Computed values

We ran HSE06 on r²SCAN geometries on a Zn atom (bonded to 5 O; to 4 O without the defect; 3.65 Å from the defect) at interstitial H (charge -1; as a hydroxyl; nearest metals Ga at 2.3 Å, Zn at 2.4 Å, Zn at 2.7 Å, In at 2.8 Å and Ga at 2.8 Å) in amorphous In-Ga-Zn-O (In:Ga:Zn = 1:3:2) (remark: such values missed their lab check; a learned potential made the glass; metals trap two of the electrons, and in HSE06 such forms are almost never as stable as charge +1; includes a lasting rearrangement of the glass) and found that its electric quadrupole interaction constant C_Q(⁶⁷Zn) is -26.7 MHz.
We ran r2SCAN on a Zn atom (bonded to 5 O at 1.95 to 2.16 Å) in amorphous In-Ga-Zn oxide (In:Ga:Zn = 2:1:3) (defect-free, quenched sample 4) (remark: such values missed their lab check; a learned potential made the glass) and found that its electric quadrupole interaction constant C_Q(⁶⁷Zn) is 10.0 MHz and its asymmetry parameter of the nuclear quadrupole interaction is 0.10.
When a Zn atom (bonded to 4 O; 3.83 Å from the defect) at interstitial H (charge +1; as a hydroxyl; nearest metals Zn at 2.4 Å, Zn at 2.4 Å, Zn at 2.6 Å, Zn at 2.6 Å and In at 2.6 Å) in a-InZnO (In:Zn = 1:3) is calculated with r2SCAN (remark: such values missed their lab check; a learned potential made the glass), the electric quadrupole interaction constant C_Q(⁶⁷Zn) is 15.9 MHz and the asymmetry parameter of the nuclear quadrupole interaction is 0.74.
We ran r2SCAN on a Zn atom (bonded to 4 O at 1.90 to 2.02 Å) (the lower in coupling of 2 such) in amorphous In-Zn oxide (In:Zn = 2:1) (defect-free, quenched sample 8) (remark: such values missed their lab check; a learned potential made the glass; the sign means little, as η is near 1) and found that its electric quadrupole interaction constant C_Q(⁶⁷Zn) is -19.7 MHz and its asymmetry parameter of the nuclear quadrupole interaction is 0.97.
We ran r2SCAN on a Zn atom (bonded to 4 O; 2.17 Å from the defect) at an O vacancy holding two H (charge +2; as one H on metal and a hydroxyl; the missing O was bonded to 4 Zn; nearest metals Zn at 1.9 Å, Zn at 2.0 Å, Zn at 2.2 Å, Zn at 2.4 Å and Zn at 2.7 Å) in a-InZnO (In:Zn = 1:5) (remark: such values missed their lab check; a learned potential made the glass; the sign means little, as η is near 1) and found that its electric quadrupole interaction constant C_Q(⁶⁷Zn) is 10.8 MHz and its asymmetry parameter of the nuclear quadrupole interaction is 0.97.
We ran HSE06 on r²SCAN geometries on a Zn atom (neighbours O at 1.85, 1.94, 2.02 and 2.04 Å; nearest metal Zn at 2.84 Å; 2.36 Å from the defect) at an O vacancy (charge +2; the missing O was bonded to 1 In, 1 Ga and 2 Zn; nearest metals Ga at 2.1 Å, Zn at 2.4 Å, In at 2.6 Å, Zn at 2.8 Å and In at 3.1 Å) in amorphous In-Ga-Zn-O (In:Ga:Zn = 2:1:2) (remark: such values missed their lab check; a learned potential made the glass; includes a lasting rearrangement of the glass) and found that its electric quadrupole interaction constant C_Q(⁶⁷Zn) is -30.8 MHz and its asymmetry parameter of the nuclear quadrupole interaction is 0.66.
When a Zn atom (bonded to 4 O; 2.93 Å from the defect) at interstitial H (charge +1; as a hydroxyl; nearest metals Zn at 2.4 Å, Zn at 2.4 Å, Zn at 2.5 Å, Zn at 2.6 Å and In at 2.8 Å) in a-InZnO (In:Zn = 1:2) is calculated with HSE06 on r²SCAN geometries (remark: such values missed their lab check; a learned potential made the glass), the electric quadrupole interaction constant C_Q(⁶⁷Zn) is -25.0 MHz.
We ran r2SCAN on a Zn atom (bonded to 4 O; 3.62 Å from the defect) at an O vacancy holding one H (charge +1; as H on metal; the missing O was bonded to 3 Ga and 1 Zn; nearest metals Ga at 1.7 Å, Ga at 2.1 Å, Ga at 2.3 Å, Zn at 2.8 Å and Ga at 3.5 Å) in a-GaZnO (Ga:Zn = 5:1) (remark: such values missed their lab check; a learned potential made the glass) and found that its electric quadrupole interaction constant C_Q(⁶⁷Zn) is -15.1 MHz and its asymmetry parameter of the nuclear quadrupole interaction is 0.48.
When a Zn atom (bonded to 4 O; 3.35 Å from the defect) at interstitial H (charge -1; as H on metal; nearest metals Ga at 1.6 Å, Ga at 2.7 Å, Ga at 2.9 Å, Zn at 3.2 Å and Zn at 3.4 Å) in amorphous In-Ga-Zn oxide (In:Ga:Zn = 1:2:1) is calculated with LAK on r²SCAN geometries (remark: such values missed their lab check; a learned potential made the glass; usually not the lowest form at this charge), the electric quadrupole interaction constant C_Q(⁶⁷Zn) is 28.7 MHz.
When a Zn atom (bonded to 4 O; 3.95 Å from the defect) at interstitial H (charge -1; as a hydroxyl; nearest metals Zn at 2.2 Å, Zn at 2.3 Å, Zn at 2.3 Å, Zn at 2.4 Å and Zn at 2.5 Å) in amorphous Ga-Zn oxide (Ga:Zn = 1:5) is calculated with HSE06 on r²SCAN geometries (remark: such values missed their lab check; a learned potential made the glass; it may ionize in a larger cell; metals trap two of the electrons, and in HSE06 such forms are almost never as stable as charge +1), the electric quadrupole interaction constant C_Q(⁶⁷Zn) is 21.6 MHz.
We ran HSE06 on r²SCAN geometries on a Zn atom (bonded to 5 O; 3.77 Å from the defect) at an O vacancy with one H 3.4 Å away (charge -1; as H on metal; the missing O was bonded to 1 Ga and 2 Zn; the metals nearest to the vacant site are Zn at 1.6 Å, Zn at 1.7 Å, Zn at 2.1 Å, Zn at 2.2 Å and Zn at 3.3 Å) in amorphous In-Ga-Zn-O (In:Ga:Zn = 1:1:4) (remark: such values missed their lab check; a learned potential made the glass; it may ionize in a larger cell; metals trap two of the electrons, and in HSE06 such forms are almost never as stable as charge +1; includes a lasting rearrangement of the glass) and found that its electric quadrupole interaction constant C_Q(⁶⁷Zn) is 19.3 MHz.
When a Zn atom (bonded to 4 O; 3.37 Å from the defect) at an O vacancy (charge 0; the missing O was bonded to 1 Ga and 2 Zn; nearest metals Zn at 1.3 Å, Ga at 1.6 Å, Zn at 2.2 Å, Zn at 3.4 Å and Ga at 3.4 Å) in amorphous Ga-Zn oxide (Ga:Zn = 1:2) is calculated with HSE06 on r²SCAN geometries (remark: such values missed their lab check; a learned potential made the glass), the electric quadrupole interaction constant C_Q(⁶⁷Zn) is -14.3 MHz.
We ran HSE06 on r²SCAN geometries on a Zn atom (bonded to 4 O; 3.68 Å from the defect) at an O vacancy with one H 6.8 Å away (charge +1; as H on metal; the missing O was bonded to 2 In, 1 Ga and 1 Zn; the metals nearest to the vacant site are Zn at 1.9 Å, In at 1.9 Å, Ga at 2.3 Å, In at 2.5 Å and In at 3.4 Å) in amorphous In-Ga-Zn-O (In:Ga:Zn = 3:2:1) (remark: such values missed their lab check; a learned potential made the glass; includes a lasting rearrangement of the glass) and found that its electric quadrupole interaction constant C_Q(⁶⁷Zn) is 20.4 MHz.
When a Zn atom (bonded to 5 O; to 4 O without the defect; 3.02 Å from the defect) at an O vacancy (charge +2; the missing O was bonded to 2 In and 2 Zn; nearest metals In at 2.2 Å, Zn at 2.3 Å, Zn at 2.5 Å, In at 2.7 Å and Zn at 2.9 Å) in a-InZnO (In:Zn = 1:1) is calculated with r2SCAN (remark: such values missed their lab check; a learned potential made the glass; includes a lasting rearrangement of the glass), the electric quadrupole interaction constant C_Q(⁶⁷Zn) is -20.0 MHz and the asymmetry parameter of the nuclear quadrupole interaction is 0.49.
We ran r2SCAN on a Zn atom (bonded to 4 O; 3.91 Å from the defect) at an O vacancy (charge +2; the missing O was bonded to 1 In and 3 Zn; nearest metals Zn at 2.2 Å, In at 2.2 Å, Zn at 2.3 Å, Zn at 2.3 Å and In at 2.8 Å) in amorphous In-Ga-Zn-O (In:Ga:Zn = 5:1:3) (remark: such values missed their lab check; a learned potential made the glass) and found that its electric quadrupole interaction constant C_Q(⁶⁷Zn) is -21.1 MHz and its asymmetry parameter of the nuclear quadrupole interaction is 0.70.
When a Zn atom (bonded to 4 O; 3.07 Å from the defect) at an O vacancy with one H 3.1 Å away (charge -1; as H on metal; the missing O was bonded to 2 Ga and 1 Zn; the metals nearest to the vacant site are In at 1.8 Å, Zn at 2.1 Å, Ga at 2.7 Å, In at 3.0 Å and Ga at 3.1 Å) in amorphous In-Ga-Zn-O (In:Ga:Zn = 1:1:2) is calculated with HSE06 on r²SCAN geometries (remark: such values missed their lab check; a learned potential made the glass; it may ionize in a larger cell; metals trap two of the electrons, and in HSE06 such forms are almost never as stable as charge +1), the electric quadrupole interaction constant C_Q(⁶⁷Zn) is -19.4 MHz.
We ran HSE06 on r²SCAN geometries on a Zn atom (with a share of the trapped electrons; neighbours O at 1.94, 1.94 and 2.03 Å; nearest metal Ga at 2.36 Å; 5.75 Å from the defect) at interstitial H (charge -1; as a hydroxyl; nearest metals Ga at 2.4 Å, Zn at 2.5 Å, Zn at 2.5 Å, Ga at 2.8 Å and Ga at 3.0 Å) in a-GaZnO (Ga:Zn = 1:1) (remark: such values missed their lab check; a learned potential made the glass; metals trap two of the electrons) and found that its electric quadrupole interaction constant C_Q(⁶⁷Zn) is 16.0 MHz and its asymmetry parameter of the nuclear quadrupole interaction is 0.59.
We ran HSE06 on r²SCAN geometries on a Zn atom (bonded to 5 O at 1.91 to 2.29 Å) in amorphous In-Ga-Zn-O (In:Ga:Zn = 1:4:1) (sample 3, generated by quenching, no defect introduced) (remark: such values missed their lab check; a learned potential made the glass) and found that its electric quadrupole interaction constant C_Q(⁶⁷Zn) is 17.0 MHz.
We ran LAK on r²SCAN geometries on a Zn atom (bonded to 3 O; 3.54 Å from the defect) at an O vacancy (charge 0; the missing O was bonded to 2 In and 2 Zn; nearest metals Zn at 1.5 Å, In at 1.9 Å, In at 2.3 Å, Zn at 2.3 Å and Zn at 3.5 Å) in amorphous In-Ga-Zn-O (In:Ga:Zn = 3:1:1) (remark: such values missed their lab check; a learned potential made the glass; it may ionize in a larger cell) and found that its electric quadrupole interaction constant C_Q(⁶⁷Zn) is 49.5 MHz.
We ran HSE06 on r²SCAN geometries on a Zn atom (bonded to 4 O; 3.35 Å from the defect) at an O vacancy (charge +2; the missing O was bonded to 1 In, 1 Ga and 1 Zn; nearest metals Ga at 2.4 Å, In at 2.5 Å, Zn at 2.6 Å, Ga at 2.8 Å and Zn at 3.3 Å) in reduced-density amorphous InGaZnO4 (ρ = 5.24 g cm⁻³) (remark: such values missed their lab check; a learned potential made the glass; the sign means little, as η is near 1) and found that its electric quadrupole interaction constant C_Q(⁶⁷Zn) is -31.0 MHz.
When a Zn atom (bonded to 4 O; 3.56 Å from the defect) at an O vacancy holding two H (charge +2; as one H on metal and a hydroxyl; the missing O was bonded to 4 Zn; nearest metals Zn at 1.8 Å, Zn at 2.1 Å, Zn at 2.7 Å, Zn at 2.9 Å and Ga at 3.5 Å) in amorphous In-Ga-Zn-O (In:Ga:Zn = 1:3:6) is calculated with LAK on r²SCAN geometries (remark: such values missed their lab check; a learned potential made the glass), the electric quadrupole interaction constant C_Q(⁶⁷Zn) is 17.2 MHz.
When a Zn atom (bonded to 4 O at 1.93 to 1.99 Å) in a-GaZnO (Ga:Zn = 2:1) (sample 8, generated by quenching, no defect introduced) is calculated with r2SCAN (remark: such values missed their lab check; a learned potential made the glass; the sign means little, as η is near 1), the electric quadrupole interaction constant C_Q(⁶⁷Zn) is -11.0 MHz and the asymmetry parameter of the nuclear quadrupole interaction is 0.95.
We ran r2SCAN on a Zn atom (bonded to 5 O at 1.96 to 2.24 Å) in amorphous In-Ga-Zn-O (In:Ga:Zn = 2:3:1) (sample 7, generated by quenching, no defect introduced) (remark: such values missed their lab check; a learned potential made the glass) and found that its electric quadrupole interaction constant C_Q(⁶⁷Zn) is 31.0 MHz and its asymmetry parameter of the nuclear quadrupole interaction is 0.37.
We ran HSE06 on r²SCAN geometries on a Zn atom (bonded to 4 O; 3.91 Å from the defect) at interstitial H (charge +1; as a hydroxyl; nearest metals Ga at 2.6 Å, In at 2.7 Å, In at 2.8 Å, In at 2.9 Å and Zn at 3.3 Å) in amorphous In-Ga-Zn-O (In:Ga:Zn = 5:1:6) (remark: such values missed their lab check; a learned potential made the glass) and found that its electric quadrupole interaction constant C_Q(⁶⁷Zn) is 19.5 MHz.